Calculated properties

crystal	space group	theory	mixing energy relative to YScTa2Ir4Sb4 and YScTa2Ir4P4 in the Pm structure [meV per atom]
YScTa2Ir4SbP3	Pm	HSE	24.83